Ca3MnTa3N8 in R-3m, rhombohedral by r2SCAN (remark: metallic, and in good metals electrons carry most of the heat) -> bulk/shear modulus ratio 1.38, longitudinal sound velocity 7.00 km s⁻¹, speed of sound (transverse waves) 4.25 km s⁻¹, v_m 4.70 km s⁻¹, Θ_D 605 K, minimum lattice thermal conductivity κ_min 1.6 W/m·K
Fe2O(PO4) in C2/c, monoclinic by r²SCAN+U -> bulk/shear modulus ratio 2.39, longitudinal sound velocity 7.93 km s⁻¹, speed of sound (transverse waves) 4.11 km s⁻¹, v_m 4.60 km s⁻¹, Θ_D 611 K, minimum lattice thermal conductivity κ_min 1.8 W/m·K
Ca3Pd4P4 in Pmmm by r2SCAN (remark: metallic, and in good metals electrons carry most of the heat) -> bulk/shear modulus ratio 2.18, longitudinal sound velocity 5.50 km s⁻¹, speed of sound (transverse waves) 2.93 km s⁻¹, v_m 3.28 km s⁻¹, Θ_D 370 K, minimum lattice thermal conductivity κ_min 0.91 W/m·K
Hf6CoGe2 in P-62m, hexagonal by r2SCAN (remark: metallic, and in good metals electrons carry most of the heat) -> bulk/shear modulus ratio 1.99, longitudinal sound velocity 4.31 km s⁻¹, speed of sound (transverse waves) 2.36 km s⁻¹, v_m 2.63 km s⁻¹, Θ_D 295 K, minimum lattice thermal conductivity κ_min 0.71 W/m·K